compound, symmetry, theory, ΔEf [eV atom⁻¹], experiment
germanium(II) sulfide, "R3̄m, rhombohedral", r2SCAN+D4, -0.26, GeS (Pnma): formation enthalpy -69 kJ/mol (298 K)